{"formula": "La2Br4ICl", "sg": "Amm2, #38", "xc": "DFT (r2SCAN)", "lattice parameter a [Å]": 9.354, "lattice parameter b [Å]": 4.276, "unit cell dimension c [Å]": 13.53, "density ρ [g/cm3]": 4.665, "mean distance to the closest neighbouring atom [Å]": 3.038, "shortest center-to-vertex distance in the Cl coordination polyhedron [Å]": 2.823}
{"formula": "copper germanium selenide", "sg": "P31m, #157", "lab value": "Cu2GeSe3 (Imm2): density = 5.57 g/cm³", "xc": "DFT (r2SCAN)", "lattice parameter a [Å]": 6.830, "unit cell dimension c [Å]": 6.477, "density ρ [g/cm3]": 5.541, "mean distance to the closest neighbouring atom [Å]": 2.381}